Computed values

Calculations on N substituting for O (site 4 of 4) in LiInW2O8 (C2/c) (1 in 32) with r²SCAN yield a net magnetic moment of the simulation cell (spin only) of 1 μB and a maximum spin magnetic moment on a single atom of 0.652 μB.
With HSE, we obtain for nickel replacing cadmium (NiCd) in wurtzite CdS (P6_3mc) (site fraction 1/18) a net magnetic moment of the simulation cell (spin only) of 2 μB and a maximum spin magnetic moment on a single atom of 1.603 μB.
Calculations on a neutral missing nitrogen atom (VN) (site 4 of 8) in Al6 Ga1 N8 Sc1 (Pm) (calculated in a cell of 32 atoms) with MS1 (remark: doubtful) yield a net magnetic moment of the simulation cell (spin only) of 0.125 μB and a maximum spin magnetic moment on a single atom of 0.021 μB.
Calculations on Sb substituting for Pb in MgPbSn2Te4 (P2/m) (1 in 4) with HSE (remark: doubtful) yield a net magnetic moment of the simulation cell (spin only) of 1 μB.
Calculations on vanadium replacing titanium in tetragonal PbTiO3 (site fraction 1/8) with GGA-PBEsol yield a net magnetic moment of the simulation cell (spin only) of 1 μB and a maximum spin magnetic moment on a single atom of 0.630 μB.
Calculations on the neutral hydrogen interstitial (H_i) in Ca2 Cu1 F8 Sr1 (P-1) (calculated in a cell of 36 atoms) with GGA-PBEsol yield a net magnetic moment of the simulation cell (spin only) of 2 μB and a maximum spin magnetic moment on a single atom of 0.566 μB.
With LDA, we obtain for Ga substituting for Zn in ZnBr2 (P42/nmc) (1 in 8) (remark: doubtful) a net magnetic moment of the simulation cell (spin only) of 0.002 μB and a maximum spin magnetic moment on a single atom of 0.000 μB.
Calculations on Ge substituting for Sc (site 1 of 2) in Y3ScO6 (R-3) (1 in 4) with GGA-PBEsol yield a net magnetic moment of the simulation cell (spin only) of 1 μB and a maximum spin magnetic moment on a single atom of 0.257 μB.
With HISS, we obtain for Bi substituting for Ni (6-fold site) in Ni2Mo3O8 (P63mc) (1 in 4) a net magnetic moment of the simulation cell (spin only) of 5 μB.
With GGA-PBEsol, we obtain for aluminum replacing cobalt (AlCo) (site 2 of 5) in Co5 Ni1 Pd2 (R3m) (x_Al = 5%) (remark: doubtful: differences from other cells or methods may come from unequal k-meshes, smearings or other settings) a net magnetic moment of the simulation cell (spin only) of 36.05 μB.
With r²SCAN, we obtain for a neutral yttrium-on-potassium antisite (YK) in Br6 Fr2 K1 Y1 (Fm-3m) (calculated in a cell of 40 atoms) a net magnetic moment of the simulation cell (spin only) of 2.003 μB and a maximum spin magnetic moment on a single atom of 0.692 μB.
With GGA-PBEsol, we obtain for Co substituting for Ni in rhombohedral La2MnNiO6 (R-3) (1 in 4) a net magnetic moment of the simulation cell (spin only) of 21 μB and a maximum spin magnetic moment on a single atom of 2.648 μB.
With r²SCAN, we obtain for a neutral native scandium interstitial (Sc_i) in F6 Sc1 V1 (Fm-3m) (calculated in a cell of 32 atoms) a net magnetic moment of the simulation cell (spin only) of 11 μB and a maximum spin magnetic moment on a single atom of 2.124 μB.
With r²SCAN, we obtain for erbium replacing yttrium (ErY) in C3 N6 Y2 (C2/m) (x_Er = 25%) a net magnetic moment of the simulation cell (spin only) of 3 μB and a maximum spin magnetic moment on a single atom of 2.953 μB.
Calculations on gold replacing hafnium (AuHf) in Hf1 O4 Si1 (I4_1/amd) (site fraction 1/8) with GGA-PBEsol yield a net magnetic moment of the simulation cell (spin only) of 1 μB and a maximum spin magnetic moment on a single atom of 0.308 μB.
With r²SCAN, we obtain for a neutral missing tin atom (VSn) in Ga2 Mg1 O6 Sn1 (P-3m1) (calculated in a cell of 40 atoms) (remark: doubtful: the moment doesn't fit the electron count, so bands are partly filled on this k-mesh) a net magnetic moment of the simulation cell (spin only) of 3.156 μB and a maximum spin magnetic moment on a single atom of 0.466 μB.
With HSE, we obtain for cobalt replacing antimony (CoSb) in famatinite Cu3SbS4 (I-42m) (site fraction 1/4) (remark: doubtful) a net magnetic moment of the simulation cell (spin only) of 0.151 μB.
With r²SCAN, we obtain for gallium replacing zinc (GaZn) in B1 F5 Zn1 (C2/c) (site fraction 1/4) a net magnetic moment of the simulation cell (spin only) of 1 μB and a maximum spin magnetic moment on a single atom of 0.292 μB.
With PBEsol+D3, we obtain for a neutral native fluorine interstitial (F_i) in Cl1 Cs1 F6 (R-3) (calculated in a cell of 24 atoms) a net magnetic moment of the simulation cell (spin only) of 1 μB and a maximum spin magnetic moment on a single atom of 0.504 μB.
Calculations on rhenium replacing germanium (ReGe) in chalcopyrite CdGeAs2 (site fraction 1/8) with GGA-PBEsol (remark: doubtful) yield a net magnetic moment of the simulation cell (spin only) of 0.124 μB and a maximum spin magnetic moment on a single atom of 0.046 μB.
With HISS, we obtain for fluorine replacing oxygen (FO) (4-fold site) in Ba2 O5 Sc2 (Cm) (site fraction 1/20) a net magnetic moment of the simulation cell (spin only) of 1 μB and a maximum spin magnetic moment on a single atom of 0.055 μB.
Calculations on nickel replacing gallium (NiGa) (site 1 of 3) in monoclinic GaTe (site fraction 1/18) with r2SCAN+D3(BJ) (remark: doubtful: the moment doesn't fit the electron count, so bands are partly filled on this k-mesh) yield a net magnetic moment of the simulation cell (spin only) of 1.248 μB and a maximum spin magnetic moment on a single atom of 0.949 μB.
Calculations on iridium replacing silicon (IrSi) (site 1 of 2) in O2 Si1 (Ibam) (x_Ir = 8.33%) with LDA yield a net magnetic moment of the simulation cell (spin only) of 1 μB and a maximum spin magnetic moment on a single atom of 0.610 μB.
Calculations on bismuth replacing platinum (BiPt) in Cl2 Pt1 Te1 (P2_1/m) (site fraction 1/8) with optB86b-vdW yield a net magnetic moment of the simulation cell (spin only) of 0.999 μB and a maximum spin magnetic moment on a single atom of 0.320 μB.